Calculated properties

[DFT (r2SCAN)] Ag6CoF12 (No. 148): volume = 13.9 Å³ per atom
[hybrid DFT (HSE06)] A-La2O3, substitutional N impurity at the O site (remark: the host may rearrange around N_O(+5); N_O(+5) may not be converged; N_O(+4) may not be converged): transition level above valence band (+5/+4) = 1.08 eV, transition level below conduction band (+5/+4) = 4.23 eV
[hybrid DFT (HSE06)] HfO2 (Pca21), Al on Hf's site next to Si on Hf's site (remark: the host may rearrange around Al_Hf–Si_Hf(+2); the host may rearrange around Al_Hf(+1)): binding energy (positive if they attract) (Fermi level at the host's own trapped hole's level) = 0.72 eV
[r2SCAN with HSE06 band edges] AlCuSe4Zn2 (No. 121), Al-on-Zn antisite defect, under the most favorable growth conditions for the defect: formation energy with Fermi level at valence band top (charge +1) = -0.66 eV, formation energy with Fermi level at valence band top (charge 0) = 1.56 eV, formation energy with Fermi level at valence band top (charge -1) = 4.36 eV
[r2SCAN with HSE06 band edges] rhombohedral Ca3O5Si (No. 160), O-site vacancy, lattice site 3a (0 0 0.94), growth environment most favourable for its incorporation (remark: further charges may be stable; The perfect crystal gains by a distortion that a defect or a carrier set off in another calculation, so it is probably unstable at 0 K, and these numbers are for the undistorted form): formation energy with Fermi level at valence band top (charge +2) = -6.39 eV, formation energy with Fermi level at valence band top (charge +1) = -2.84 eV, formation energy with Fermi level at valence band top (charge 0) = 1.51 eV
[DFT (r2SCAN)] O16Sn7Ti (No. 71), (1 0 0) surface, 4 O termination above TiSn7O8: filled surface states above valence top = 0.57 eV, empty surface states below conduction bottom = 0.32 eV, tensile surface stress averaged over directions = 0.7 N/m
[r2SCAN+rVV10] ClCuH3O3Zn (No. 11), (0 0 1) surface, Cl termination above 3 H, from the bulk band edges: ionization energy = 5.51 eV
[r2SCAN+rVV10] Ca(NH2SO3)2·4H2O (C2/c): calculated band gap = 5.50 eV
[r2SCAN with HSE06 band edges] Ge, Fe interstitial (remark: further charges may be stable): emission width at 300 K (hole capture at charge 0) = 0.25 eV
[r2SCAN+rVV10] Ag3Se4Si (No. 121), (1 1 0) surface, Se termination above 2 Ag and, on the other side, AgSiSe2 termination above Se: mean surface energy = 0.45 J/m², mean tensile surface stress averaged over directions = 1.1 N/m
[r2SCAN with HSE06 band edges] Na3O6Rb2Re (No. 12), Na-on-Rb antisite defect: zero phonon line (electron capture at charge +1) = 2.31 eV, relaxation energy (electron capture at charge +1) = 1.45 eV, mean phonon energy (electron capture at charge +1) = 51 meV, lower bound on the Huang Rhys factor (electron capture at charge +1) = 28.4, classical barrier to nonradiative capture (electron capture at charge +1) = 0.13 eV, emission peak if radiative (electron capture at charge +1) = 0.86 eV
[hybrid DFT (HSE06)] Na3GaF6 (P21/c), (010) surface, ending in F over F, from the bulk band edges: electron affinity = 1.97 eV